We ran DFT (r2SCAN) on La on Si's site in RuSi (Pm-3m) and found that its net Bader charge of lanthanum is 1.02 e, its La magnetic moment is 0 μB, its defect relaxation volume is 17.6 Å^3, its nearest La–Ru separation is 2.69 Å and its nearest La–Si separation is 3.01 Å.
We ran DFT (r2SCAN) on an extra La atom in ordinary-density amorphous SiO₂ built by bond switching (charge state q = +1, arithmetic mean over cells) (remark: the glass is a bond-switching model) and found that its Q_Bader(La) at the saddle point of the migration path is 1.96 e, its net spin moment at the migration saddle point is 0.0 μB, its distance from La to its nearest atom at the transition state of migration is 1.98 Å and its transition-state strain energy of the glass matrix for migration is 9.75 eV.